DFT results

According to HSE06, F on O's site next to Mg on Ga's site in beta-Ga2O3 (space group C2/m) (charge +1, spin 1/2, on the O site with 3 Ga at a mean 1.91 Å and the Ga site with 6 O at a mean 2.00 Å, about C1 symmetry, nucleus: O with 2 Ga at 1.82 Å and 1 Mg at 1.96 Å, 2.84 Å from the atom with the most spin) has a smallest-magnitude principal value of the ¹⁷O hyperfine tensor of -0.24 MHz, an oxygen-17 hyperfine interaction tensor eigenvalue with the middle absolute value of -0.39 MHz, a ¹⁷O A-tensor eigenvalue of largest magnitude of -17.2 MHz and a core-polarization contribution to the ¹⁷O isotropic hyperfine coupling constant of 4.47 MHz. According to HSE06, vanadium (V, which isn't a vacancy) on Hf's site in HfSiO4 (space group I41/amd) (charge -1, spin 1, about Cs symmetry, nucleus: O with 1 Si at 1.62 Å, 1 V at 2.01 Å and 1 Hf at 2.20 Å, 2.01 Å from the atom with the most spin) has a smallest-magnitude principal value of the ¹⁷O hyperfine tensor of 3.94 MHz, an oxygen-17 hyperfine interaction tensor eigenvalue with the middle absolute value of 5.97 MHz, a ¹⁷O A-tensor eigenvalue of largest magnitude of 7.01 MHz and a core-polarization contribution to the ¹⁷O isotropic hyperfine coupling constant of 0.60 MHz. According to HSE06, a pair made of tungsten on the hafnium site and a vacancy on the hafnium sublattice in monoclinic hafnium dioxide (space group No. 14) (charge -3, spin 1/2, about C1 symmetry, nucleus: O with 1 W at 1.85 Å and 1 Hf at 2.01 Å, 1.85 Å from the atom with the most spin) has a smallest-magnitude principal value of the ¹⁷O hyperfine tensor of 11.9 MHz, an oxygen-17 hyperfine interaction tensor eigenvalue with the middle absolute value of 16.1 MHz, a ¹⁷O A-tensor eigenvalue of largest magnitude of -25.3 MHz and a core-polarization contribution to the ¹⁷O isotropic hyperfine coupling constant of 7.51 MHz. According to HSE06, Ir on Ge's site in rutile GeO2 (space group P42/mnm) (charge +1, spin 1, about D2h symmetry, nucleus: O with 3 Ge at 1.88 to 1.92 Å, 3.46 Å from the atom with the most spin, mean of 4 alike) has a smallest-magnitude principal value of the ¹⁷O hyperfine tensor of -1.04 MHz, an oxygen-17 hyperfine interaction tensor eigenvalue with the middle absolute value of -1.70 MHz, a ¹⁷O A-tensor eigenvalue of largest magnitude of -2.80 MHz and a core-polarization contribution to the ¹⁷O isotropic hyperfine coupling constant of 0.30 MHz.